| compound | case | functional | remark | result |
|---|---|---|---|---|
| low-density amorphous structure of InGaZnO4 at 4.75 grams per cubic centimetre | In atom (with a share of the trapped electrons; neighbours O at 2.14, 2.18, 2.19 and 2.19 Å; nearest metal Ga at 2.64 Å; 2.55 Å from the defect) at an O vacancy holding one H (charge -1; as H on metal; the missing O was bonded to 1 In, 1 Ga and 2 Zn; nearest metals Zn at 1.7 Å, Ga at 2.0 Å, Zn at 2.3 Å, In at 2.5 Å and Zn at 3.2 Å) | LAK ΔSCF on r2SCAN geometries | not checked against measurements; a learned potential made the glass; it may ionize in a larger cell; metals trap two of the electrons, and in HSE06 such forms are almost never as stable as charge +1; without the cell's charged background, about 0.2 eV higher per unit of positive charge | ΔBE(In 3d) relative to the In mean in the defect-free film -1.00 eV |
| formation of [Ru(CH3N5)2(OH)2(H2O)2]⁺ from [Ru(CH3N5)(OH)(H2O)4]²⁺ and CH2N5⁻ with release of H2O in aqueous solution | ligand, in any protonation state: 5-aminotetrazolate | r2SCAN-D4/SMD//B3LYP-D4 with 12 explicit outer waters | the same calculation in ωB97M-V/SMD missed its lab check; the method's mean absolute error on like measurements is 1.9 log units | binding constant expressed as log10 K at 25 °C 8.8 |
| decomposition of adsorbed SiHN(CH3)2 to adsorbed SiN(CH3)2 and adsorbed H on silicon-terminated TiSi(210) (indexed with b < c < a) | - | harmonic transition-state theory on r2SCAN+rVV10//rev-vdW-DF2 | the same calculation in rev-vdW-DF2 missed its lab check on barriers | base-10 logarithm of the forward reaction rate constant in s⁻¹ at 200 °C 7.3; base-10 logarithm of the forward reaction rate constant in s⁻¹ at 300 °C 8.3; base-10 logarithm of the forward reaction rate constant in s⁻¹ at 400 °C 9.1; log10 of the reverse rate constant in s⁻¹ at 300 °C, per site at unit coverages 10.1 |
| rutile TiO2 with 1 Al for Ti and 1 Ta for Ti in 8 formula units | lowest arrangement found, (001) film at +2% biaxial strain, space group Cm, the ideal rutile cell's axes a ≤ b, single domain at 0 K and fixed strain | PBEsol | the same calculation in r2SCAN+rVV10 missed its lab check; the cell is polar, so this may be a frozen ferroelectric's response; undoped rutile TiO2 comes out much too soft | directionally averaged static relative permittivity εr 289; out-of-plane static dielectric constant 112; εs along a 378; b-axis static dielectric constant 378; static permittivity εc 112 |
| As-doped SnO2 (P42/mnm, 4.17% of Sn sites substituted, 1.1×10²¹ cm⁻³) | neutral dopants in a periodic supercell, undoped r2SCAN lattice parameters, without SOC | HSE06 on r2SCAN geometries | not checked against measurements | Fermi level position above the CBM (pristine host, same electron density, compensating jellium) 1.356 eV |
| an O vacancy in amorphous In2O3 | - | HSE06 | a learned potential made the glass; not checked against measurements; the RPA puts such levels lower in energy; some of its traps are shallow in r2SCAN, and may ionise in a larger cell | standard deviation over samples of the +2/0 transition level, between each charge's most stable site 0.11 eV |
| fluorinated wurtzite ZnO (10-10) surface with an F coverage of 11.9 nm⁻² | reaction Zn* + F* + Htfac(g) → Zn(tfac)* + HF(g) (tfac = trifluoroacetylacetonate) at a top Zn atom (originally bonded to 4 F and 1 O), surface area of 1.34 nm² per cell | r2SCAN+rVV10 | not checked against measurements; the surface is metastable, as it has a lower form | reaction energy of ligand uptake -0.51 eV |
| gas-phase protolysis Rh(MeCp)(chd) + HCl → Rh(chd)Cl + MeCpH | MeCpH: 1-methylcyclopentadiene, chd: 1,3-cyclohexadiene | r2SCAN-D4//ωB97X-D3(BJ) | the same calculation in ωB97M-V missed its lab check on activation energies; the saddle lies below the separated products | enthalpy of activation at 298 K (singlet pathway, from separated reactants) 66.8 kJ mol⁻¹ |